{"compound": "Al2Fe2La2C", "space_group": "C2/m", "system": "(001) biaxial strain, ε = +0.8%", "method": "HSE06", "theoretical band-gap energy [eV]": 0.00}
{"compound": "BiCu4Ag4Sb3", "space_group": "P-43m", "method": "r2SCAN+rVV10", "DOS near EF (about ±0.4 eV) [states/eV per atom]": 0.360}
{"compound": "V4C2PS", "space_group": "P-6m2", "method": "SevenNet-l3i5 (machine-learned potential)", "elastic tensor component C44 [GPa]": 111.3, "Poisson's ratio (Hill)": 0.319, "longitudinal wave speed cL in a polycrystal [km/s]": 7.056, "vt (polycrystal) [km/s]": 3.636, "ΘD (elastic) [K]": 541.3}
{"compound": "Cd2Si2AsP3", "space_group": "C2", "system": "cell parameters taken from Cd2Ge2AsP3", "method": "GW (G0W0 from HSE06)", "theoretical direct band gap [eV]": 2.206}
{"compound": "CuAg2SbTe4", "space_group": "I-42m", "system": "uniaxial strain ε = +2% along [100]", "method": "PBEsol", "DOS near EF (about ±0.2 eV) [states/eV per atom]": 0.444, "total energy per atom referenced to zero strain [meV/atom]": 0.882, "uniaxial stress (tension positive) [GPa]": 0.478}
{"compound": "RhZrMg", "space_group": "P4/nmm", "method": "HSEsol", "V/N [Å³ per atom]": 17.7}
{"compound": "HfZrSe2Te2", "space_group": "P2/m", "method": "PET-OMat-S (machine-learned potential)", "remark": "doubtful: it includes the strain energy of another functional's geometry", "E_f [eV atom⁻¹]": -1.09}
{"compound": "MoLaN3", "space_group": "P2_1/m", "method": "PET-OMAD-S (machine-learned potential)", "E_f [eV atom⁻¹]": -0.83}
{"compound": "Ta2Se3", "space_group": "P2_1/m", "system": "+2.4% biaxial strain parallel to (100), zero out-of-plane strain", "method": "PBEsol", "lowest optical-branch frequency at the BZ center (negative for an imaginary mode) [cm^-1]": 69.67}
{"compound": "Fe10SiGe", "space_group": "C2/m", "method": "HSE06", "remark": "doubtful", "mixing energy relative to Fe5Si and Fe5Ge in the P-3m1 structure [meV/atom]": 1.065}
{"compound": "In4ScN5", "space_group": "I4/m", "method": "PET-MAD-S 1.6 (machine-learned potential)", "Voigt–Reuss–Hill shear modulus [GPa]": 106.7, "polycrystalline Young's modulus (Hill) [GPa]": 266.9, "elastic tensor component C11 [GPa]": 301.4, "elastic tensor component C12 [GPa]": 110.9, "elastic tensor component C13 [GPa]": 124.2, "elastic tensor component C33 [GPa]": 284.3}
{"compound": "AuGeAs2", "space_group": "C2/m", "system": "(100) biaxial strain, ε = +3%", "method": "MACE-MPA-0 (machine-learned potential)", "total energy per atom referenced to zero strain [meV/atom]": 14.55, "mean in-plane normal stress in the tension-positive convention [GPa]": 3.437}
{"compound": "YRbS2", "space_group": "R-3m", "system": "at p = 0.5 GPa", "method": "PET-OMAD-S (machine-learned potential)", "lattice thermal conductivity (κxx + κyy + κzz)/3 at 300 K [W/(m·K)]": 4.441, "in-plane (⊥ c) lattice thermal conductivity at 300 K [W/(m·K)]": 5.026, "c-axis lattice thermal conductivity at 300 K [W/(m·K)]": 3.271, "directionally averaged lattice thermal conductivity at 300 K without isotope scattering [W/(m·K)]": 4.483}
{"compound": "GaAl2Ag3Sc3Li3", "space_group": "Imm2", "method": "r2SCAN", "longest Ga bond length in the first coordination shell [Å]": 2.816}
{"compound": "Ag3Ru3MoW", "space_group": "Amm2", "method": "HSE06", "DOS near EF (about ±0.2 eV) [states/eV per atom]": 0.367}
{"compound": "Ta2Nb3VAsP5", "space_group": "Cm", "method": "AM05", "theoretical band-gap energy [eV]": 0.00}
{"compound": "Ga2Ag2Sr", "space_group": "I4/mmm", "method": "r2SCAN", "E_f [eV atom⁻¹]": -0.34}
{"compound": "Zr3SSe5", "space_group": "P31m", "method": "MS1", "remark": "doubtful: it includes the strain energy of another functional's geometry", "E_f [eV atom⁻¹]": -1.45}
{"compound": "SnGe2C", "space_group": "R3m", "method": "LDA", "elastic tensor component C33 [GPa]": 229.7, "elastic tensor component C44 [GPa]": 56.15, "Poisson's ratio (Hill)": 0.216, "Vickers hardness (empirical model) [GPa]": 10.25, "longitudinal wave speed cL in a polycrystal [km/s]": 5.481, "vt (polycrystal) [km/s]": 3.300}
{"compound": "RbKCdTe2", "space_group": "I-4m2", "method": "r2SCAN", "me* [m_e]": 0.17}
{"compound": "In2Tl2BrCl5", "space_group": "P1", "method": "r2SCAN", "bulk modulus K [GPa]": 14}
{"compound": "TlCuO2", "space_group": "R-3m", "method": "AM05", "V/N [Å³ per atom]": 15.4}
{"compound": "Na3Li3TePo2", "space_group": "Imm2", "system": "+0.75% uniaxial strain along [001]", "method": "HSE06", "theoretical direct band gap [eV]": 2.499}
{"compound": "InBa2PO6", "space_group": "Fm-3m", "system": "(001) biaxial strain, ε = +1.5%", "method": "LDA", "theoretical band-gap energy [eV]": 0.31}
{"compound": "ScNiCoIn", "space_group": "F-43m", "system": "on the lattice of ScIrCoIn", "method": "HSE06", "lowest optical-branch frequency at the BZ center (negative for an imaginary mode) [cm^-1]": 151.1}
{"compound": "SrBa5Te2Se4", "space_group": "C2/m", "method": "SevenNet-l3i5 (machine-learned potential)", "E_f [eV atom⁻¹]": -1.97}
{"compound": "CaRbH2F", "space_group": "P4/mmm", "system": "uniaxial strain ε = -0.8% along [100]", "method": "r2SCAN", "unit-cell edge length c [Å]": 4.468, "ρ_calc [g/cm³]": 2.718, "⟨dNN⟩ [Å]": 2.419, "shortest center-to-vertex distance in the Ca coordination polyhedron [Å]": 2.228, "longest Ca bond length in the first coordination shell [Å]": 2.248, "average Poisson strain [%]": 0.098}
{"compound": "Tl3FBr2", "space_group": "Immm", "method": "DD-RSH-CAM", "theoretical direct band gap [eV]": 3.505}
{"compound": "MoV2TiO6", "space_group": "R3", "system": "(11-20) biaxial strain, ε = -1.2%", "method": "r2SCAN+rVV10", "remark": "doubtful", "largest single-site spin moment (m_max) [μB]": 1.849}
{"compound": "Pb3BaSe4", "space_group": "Cmmm", "system": "cell parameters taken from BaPb3S4", "method": "HLE17", "theoretical direct band gap [eV]": 1.348}
{"compound": "PbO", "space_group": "Pnma", "system": "at 3 GPa", "method": "r2SCAN+rVV10", "lowest optical-branch frequency at the BZ center (negative for an imaginary mode) [cm^-1]": 20.43}
{"compound": "CdSbO2Cl", "space_group": "P2_1/m", "method": "OFR2", "theoretical band-gap energy [eV]": 2.60}